First-principles data

| Crystal | Symmetry | Method | Result | lab value |
|---|---|---|---|---|
| hexagonal gadolinium oxysulphide | - | DFT (PBE) | bulk modulus 110 GPa | - |
| cubic strontium manganese zirconium oxide (Sr₂MnZrO₆) | Fm3̄m | r2SCAN+U | formation energy -3.12 eV/atom | - |
| SrCaNH | F-43m | DFT (PBE) | formation energy -0.68 eV/atom | - |
| scheelite-type strontium molybdate(VI) | I4₁/a | DFT (PBE) | density 4.52 g/cm³; energy above competing phases -331 meV/atom; cohesive energy 5.98 eV/atom | density 4.662 g/cm³ (scheelite) |
| monoclinic N12 P5 Sr9 | C2/m | HSE06 hybrid DFT | calculated least direct gap 1.46 eV; density 4.45 g/cm³; energy above competing phases 52 meV/atom | - |
| Bi3Al2Te3I2Br7 | Cm | rev-vdW-DF2 | volume 36.7 Å³/atom | - |
| rhombohedral sodium osmium oxide (NaOsO₃) | R3̄c | r2SCAN meta-GGA | Debye mean of the sound speeds 3.65 km/s; highest sound speed in any direction 6.72 km/s; lowest sound speed in any direction 2.87 km/s; acoustic impedance of a polycrystal 48.9 MRayl; least lattice thermal conductivity at 300 K by Cahill's model 1.21 W/(m K) | - |
| orthorhombic plutonium technetium oxide (PuTc₂O₇) | Cmc2₁ | r2SCAN meta-GGA | volume 12.7 Å³/atom | - |